Formula & Case & Method & Remark & Core-level Sb 3d5/2 binding-energy shift (relative to Sb bonded to 3 H in gaseous SbH3, after adding the adsorbate-free surface's work function) [eV] \\
\hline
bare Cu(111) & Sb atom (in H2Sb; bonded to 2 H, and to 3 Cu of the surface) of reacted SbH3 (split into H2Sb (on Cu) and H (on Cu)), coverage 1.14 per nm² & PBEsol ΔSCF on r2SCAN+rVV10 geometries & not checked against measurements; other products may be lower & -2.46 \\